Calculated properties

Crystal  Space group  Case  Theory  Remark  Result
(001) KF surface  No. 225  thickness t = 16.3 Å  r²SCAN  -  electron affinity 0.34 eV
NiCuAl  No. 8  -  EAM (force field)  doubtful: it relaxed to a cell whose proportions differ from the given one's by over 8%; without LO-TO splitting  top optical phonon 304 cm-1
CoRu  -  (001) film, about 12 Å thick, with Al for the outermost Ru  r²SCAN  doubtful  work function 4.46 eV
Na2MnCl4  Pbam  -  revPBE  -  net moment 0.71 μB/atom